Calculated properties

According to r2SCAN ΔSCF on r2SCAN+rVV10 geometries, a surface O atom (bonded to H and Si, and to Ni of the adsorbate; 0.1 Å below the adsorbate-free surface's top heavy atom) beside the adsorbed product of the step O-H* + Ni(acac)2 → O-Ni(acac)* + Hacac on α-cristobalite SiO2(101) with 4.9 single silanols per nm² (coverage 0.61 per nm²) (remark: its lab check passed, but had no case like this; the product may have lower forms) has a core-level O 1s binding energy (from the vacuum level of the adsorbate-free surface, calibrated to one measured line) of 539.32 eV, a core-level O 1s binding-energy shift (relative to the substrate's own line) of 1.35 eV, an initial-state part of the O 1s shift (relative to the substrate's own line) of 1.18 eV and a final-state (screening) part of the O 1s shift (relative to the substrate's own line) of 0.17 eV.